Calculated properties

At the DFT-PBE level, ordered Ga<sub>2</sub>Se<sub>1.5</sub>S<sub>1.5</sub> (P1) shows a formation energy referenced to the Cc phases of Ga<sub>2</sub>Se<sub>3</sub> and Ga<sub>2</sub>S<sub>3</sub> of 7.833 meV per atom.